Formula, Space group, Functional, Density of states N(E) averaged over approximately EF ± 0.2 eV [states/eV per atom], Near-EF spin polarization [%], Highest spin moment of any atom [μ_B]
O6PbSrVZr, F-43m, LDA, 0.371, 68.73, 0.817